| crystal | system | functional | remark | result |
|---|---|---|---|---|
| a free-standing (011) film of 8 cation layers cut from polar orthorhombic (Pca21) Hf0.5Zr0.5O2 | polar axis c, Hf and Zr in alternate planes, with 1 × (OH⁻ added on the positive face and H⁺ added on the negative face) per 37 Å² cell | r2SCAN+rVV10 | not checked against measurements; rough, as the bare film leaves this phase | total-energy change per pair of compensating surface charges, relative to the bare film, with H2O consumed (negative if favored) -1.334 eV |
| t-HfO2 (110) slab in vacuum (P42/nmc, 6 cation layers) | 2 adsorbed H2O per face per 26 Å² surface unit cell, indices based on a 3.6 × 3.6 × 5.2 Å unit cell | r2SCAN+rVV10 | this method missed its lab check; it may have no barrier to the lower form; the bare film was held to its symmetry; only metastable | reaction energy per H2O taken up by the bare film (negative if exothermic) -2.055 eV |
| substrate-free ZrO2 film with a thickness of 6 cation layers, cut parallel to the (001) plane of the polar Pca21 crystal | bulk polarization along c, both surfaces with 2 HCl adsorbed apiece per 27 Å² cell, surface polarity assigned as cleaved | r2SCAN+rVV10 | not checked against measurements; the film left that phase as it relaxed, and what it became depends on the search; rough, as the bare film leaves this phase | reaction energy per HCl taken up by the bare film (negative if exothermic) -1.763 eV |